DFT results

DFT (r2SCAN) predicts that TiGa2O5 [C2/c, monoclinic] (temp. 300 K) has a lattice thermal conductivity of 2.7 W/(m K), an isotopically pure lattice thermal conductivity of 2.7 W/(m K), a lattice thermal conductivity in 100 nm grains of 2.5 W/(m K), a lattice thermal diffusivity of 0.89 mm²/s and a heat capacity weighted anharmonic linewidth percent of frequency of 5.4.

DFT (r2SCAN) predicts that WGdO4Br [P-1, triclinic] (temp. 300 K) has a lattice thermal conductivity of 1.0 W/(m K), an isotopically pure lattice thermal conductivity of 1.1 W/(m K), a lattice thermal conductivity in 100 nm grains of 0.92 W/(m K), a lattice thermal diffusivity of 0.58 mm²/s and a heat capacity weighted anharmonic linewidth percent of frequency of 3.4.

DFT (r2SCAN) gives PdS2O7 [P2_1/c, monoclinic] (temp. 300 K) a lattice thermal conductivity (a) of 3.0 W/(m K), a lattice thermal conductivity (b) of 1.9 W/(m K) and a lattice thermal conductivity (c) of 2.2 W/(m K).

DFT (r2SCAN) predicts that NbLuO4 [C2/m, monoclinic] (temp. 300 K) has a lattice thermal conductivity (a) of 2.9 W/(m K), a lattice thermal conductivity (b) of 9.2 W/(m K) and a lattice thermal conductivity (c) of 2.8 W/(m K).

DFT (r2SCAN) gives Sc2(HPO3)3 [P63/m] (at 300 K) a lattice thermal conductivity (a) of 1.1 W/(m K), a lattice thermal conductivity (b) of 1.1 W/(m K) and a lattice thermal conductivity (c) of 5.1 W/(m K).

DFT (r2SCAN) predicts that strontium chlorapatite (Sr5P3O12Cl) (temp. 300 K) has a lattice thermal conductivity (c) of 1.5 W/(m K).

r2SCAN+U gives CuFe2As2O10H2 [P-1, triclinic] (temp. 300 K) a lattice thermal conductivity of 5.3 W/(m K), an isotopically pure lattice thermal conductivity of 5.3 W/(m K), a lattice thermal diffusivity of 2.1 mm²/s and a heat capacity weighted anharmonic linewidth percent of frequency of 2.1.

DFT (r2SCAN) predicts that CoSrN3 [C2/m, monoclinic] (temp. 300 K) has a lattice thermal conductivity (a) of 3.2 W/(m K), a lattice thermal conductivity (b) of 1.6 W/(m K) and a lattice thermal conductivity (c) of 2.3 W/(m K).

r2SCAN+U predicts that BaV3O8 [P21/m] (at 300 K) has a lattice thermal conductivity of 1.6 W/(m K), an isotopically pure lattice thermal conductivity of 1.6 W/(m K), a lattice thermal conductivity in 100 nm grains of 1.5 W/(m K), a lattice thermal diffusivity of 0.69 mm²/s and a heat capacity weighted anharmonic linewidth percent of frequency of 4.6.

DFT (r2SCAN) predicts that CrLa2O6 [C2/c, monoclinic] (temp. 300 K) has a lattice thermal conductivity of 2.5 W/(m K), an isotopically pure lattice thermal conductivity of 2.5 W/(m K), a lattice thermal conductivity in 100 nm grains of 2.1 W/(m K), a lattice thermal diffusivity of 1.1 mm²/s and a heat capacity weighted anharmonic linewidth percent of frequency of 2.5.

DFT (r2SCAN) predicts that V4SnO12 [C2, monoclinic] (temp. 300 K) has a lattice thermal conductivity of 1.5 W/(m K), an isotopically pure lattice thermal conductivity of 1.6 W/(m K), a lattice thermal conductivity in 100 nm grains of 1.4 W/(m K), a lattice thermal diffusivity of 0.77 mm²/s and a heat capacity weighted anharmonic linewidth percent of frequency of 2.9.

DFT (r2SCAN) gives Rh2S3O12 [R-3, rhombohedral] (temp. 300 K) a lattice thermal conductivity of 2.7 W/(m K), an isotopically pure lattice thermal conductivity of 2.7 W/(m K), a lattice thermal conductivity in 100 nm grains of 2.1 W/(m K), a lattice thermal diffusivity of 1.3 mm²/s and a heat capacity weighted anharmonic linewidth percent of frequency of 2.0.

DFT (r2SCAN) predicts that AlCaSiH [P3m1, trigonal] (temp. 600 K) has a lattice thermal conductivity (c) of 2.6 W/(m K).

r2SCAN+U gives DyNi(SO4)(OH)3 [Pnma] (at 300 K) a lattice thermal conductivity (c) of 1.1 W/(m K).

DFT (r2SCAN) gives Mn2Os(CN)6 [P-31m] (at 300 K) a lattice thermal conductivity of 3.5 W/(m K), an isotopically pure lattice thermal conductivity of 3.5 W/(m K), a lattice thermal conductivity in 100 nm grains of 2.4 W/(m K), a lattice thermal diffusivity of 1.7 mm²/s and a heat capacity weighted anharmonic linewidth percent of frequency of 3.4.

DFT (r2SCAN) predicts that Ti2O9P2 [P-1, triclinic] (temp. 300 K) has a lattice thermal conductivity of 3.2 W/(m K), an isotopically pure lattice thermal conductivity of 3.2 W/(m K), a lattice thermal conductivity in 100 nm grains of 2.6 W/(m K), a lattice thermal diffusivity of 1.8 mm²/s and a heat capacity weighted anharmonic linewidth percent of frequency of 2.0.

DFT (r2SCAN) predicts that FeMg2BaH8 [P-3m1, trigonal] (temp. 300 K) has a lattice thermal conductivity (c) of 4.2 W/(m K).

DFT (r2SCAN) gives Zn4P6N12S [I-43m, cubic] (temp. 300 K) a lattice thermal conductivity of 29 W/(m K), a lattice thermal conductivity in 100 nm grains of 7.7 W/(m K) and a lattice thermal diffusivity of 14 mm²/s.

DFT (r2SCAN) predicts that AgP2O6 [Cmcm, orthorhombic] (temp. 300 K) has a lattice thermal conductivity of 5.6 W/(m K), an isotopically pure lattice thermal conductivity of 5.6 W/(m K), a lattice thermal conductivity in 100 nm grains of 4.9 W/(m K), a lattice thermal diffusivity of 2.6 mm²/s, an isochoric heat capacity of 2.14 MJ/(m³ K) and a heat capacity weighted anharmonic linewidth percent of frequency of 2.1.

r2SCAN+rVV10 predicts that C8H4CuN4NiS4 [P4_2/mmc, tetragonal] (temp. 300 K) has a lattice thermal conductivity of 1.3 W/(m K), an isotopically pure lattice thermal conductivity of 1.3 W/(m K), a lattice thermal conductivity in 100 nm grains of 1.2 W/(m K), a lattice thermal diffusivity of 1.0 mm²/s and a heat capacity weighted anharmonic linewidth percent of frequency of 2.2.

DFT (r2SCAN) gives Zr(C2O4)(OH)2 [C2/c, monoclinic] (temp. 300 K) a lattice thermal conductivity of 6.1 W/(m K), an isotopically pure lattice thermal conductivity of 6.1 W/(m K), a lattice thermal conductivity in 100 nm grains of 4.5 W/(m K), a lattice thermal diffusivity of 2.7 mm²/s and a heat capacity weighted anharmonic linewidth percent of frequency of 1.8.

r2SCAN+U gives FeMnP4O12 [C2/c, monoclinic] (temp. 300 K) a lattice thermal conductivity (a) of 1.2 W/(m K).

DFT (r2SCAN) gives GaAlP2O8 [C2, monoclinic] (temp. 300 K) a lattice thermal conductivity of 5.0 W/(m K), an isotopically pure lattice thermal conductivity of 5.0 W/(m K), a lattice thermal conductivity in 100 nm grains of 4.0 W/(m K), a lattice thermal diffusivity of 2.7 mm²/s and a heat capacity weighted anharmonic linewidth percent of frequency of 2.5.

DFT (r2SCAN) predicts that α-SrCN2 (temp. 300 K) has a lattice thermal conductivity of 6.8 W/(m K), an isotopically pure lattice thermal conductivity of 6.8 W/(m K), a lattice thermal conductivity in 100 nm grains of 4.7 W/(m K), a lattice thermal diffusivity of 3.9 mm²/s and a heat capacity weighted anharmonic linewidth percent of frequency of 1.5.